Calculated properties

| Formula | Case | Functional | min. W-Al interatomic distance, d_min [angstrom] | min. W-Ni interatomic distance, d_min [angstrom] | net atomic charge of the W solute from Bader analysis [e] | Normal expansion relative to the clean grain boundary [angstrom] |
|---|---|---|---|---|---|---|
| W substituting for Ni at the Σ3 (112)[1-10] symmetric tilt grain boundary in CsCl-type NiAl | 1.24 solute atoms per nm² | r2SCAN | 2.51 | 2.80 | -3.09 | 0.06 |